| compound | space group | system | functional | remark | result |
|---|---|---|---|---|---|
| Ti3B4 | Immm | (011) top surface, current in that plane and perpendicular to [100], single crystal with fully diffuse surfaces | r2SCAN + a Boltzmann size-effect model | not checked against measurements; its bulk resistivity comes from a calculation that missed its lab check | thin-film resistivity at 295 K (5 nm thick) 38.2 μΩ cm; thin-film resistivity at 295 K (10 nm thick) 29.1 μΩ cm; thin-film resistivity at 295 K (20 nm thick) 24.1 μΩ cm |
| C15 MgCu₂ | - | (111) single crystal, transport along [101̄], fully diffuse surface scattering (p = 0) | r2SCAN + a Boltzmann size-effect model | not checked against measurements; its bulk resistivity comes from a calculation that missed its lab check | thin-film resistivity at 295 K (5 nm thick) 9.68 μΩ cm; thin-film resistivity at 295 K (10 nm thick) 7.33 μΩ cm; thin-film resistivity at 295 K (20 nm thick) 6.00 μΩ cm |
| cubic LiRuGa₂ | No. 225 | (111) single crystal, transport along [101̄], fully diffuse surface scattering (p = 0) | r2SCAN + a Boltzmann size-effect model | not checked against measurements; its bulk resistivity comes from a calculation that missed its lab check | thin-film resistivity at 295 K (5 nm thick) 31.2 μΩ cm; thin-film resistivity at 295 K (10 nm thick) 27.0 μΩ cm; thin-film resistivity at 295 K (20 nm thick) 25.0 μΩ cm |
| beta-ZrSi | Cmcm | (001) top surface, current in that plane and perpendicular to [100], single crystal with fully diffuse surfaces | r2SCAN + a Boltzmann size-effect model | not checked against measurements; its bulk resistivity comes from a calculation that missed its lab check | thin-film resistivity at 295 K (5 nm thick) 31.1 μΩ cm; thin-film resistivity at 295 K (10 nm thick) 23.0 μΩ cm; thin-film resistivity at 295 K (20 nm thick) 18.5 μΩ cm |
| Ni2In3 | P-3m1 | (10-11) top surface, current in that plane and perpendicular to [-12-10], single crystal with fully diffuse surfaces | r2SCAN + a Boltzmann size-effect model | not checked against measurements; its bulk resistivity comes from a calculation that missed its lab check | thin-film resistivity at 295 K (5 nm thick) 29.8 μΩ cm; thin-film resistivity at 295 K (10 nm thick) 19.7 μΩ cm; thin-film resistivity at 295 K (20 nm thick) 14.2 μΩ cm |
| orthorhombic V₂B₃ | No. 63 | monocrystalline with (100) top facet, current flow in the plane of that facet and normal to [001], zero surface specularity | r2SCAN + a Boltzmann size-effect model | not checked against measurements; its bulk resistivity comes from a calculation that missed its lab check | thin-film resistivity at 295 K (5 nm thick) 30.3 μΩ cm; thin-film resistivity at 295 K (10 nm thick) 23.5 μΩ cm; thin-film resistivity at 295 K (20 nm thick) 19.9 μΩ cm |
| hexagonal CaPd₅ | No. 191 | monocrystalline with (101̄0) top facet, current flow in the plane of that facet and normal to [0001], zero surface specularity | r2SCAN + a Boltzmann size-effect model | not checked against measurements; its bulk resistivity comes from a calculation that missed its lab check | thin-film resistivity at 295 K (5 nm thick) 35.3 μΩ cm; thin-film resistivity at 295 K (10 nm thick) 28.8 μΩ cm; thin-film resistivity at 295 K (20 nm thick) 25.2 μΩ cm |
| 211 MAX phase Ti₂AlC | - | grain-boundary-free, perfectly rough surfaces (p = 0), orientationally averaged | PBEsol + a Boltzmann size-effect model | not checked against measurements; its bulk resistivity comes from a calculation that missed its lab check | thin-film resistivity at 295 K (5 nm thick) 43.6 μΩ cm; thin-film resistivity at 295 K (10 nm thick) 30.6 μΩ cm; thin-film resistivity at 295 K (20 nm thick) 23.5 μΩ cm; thin-film resistivity at 295 K (50 nm thick) 19.1 μΩ cm |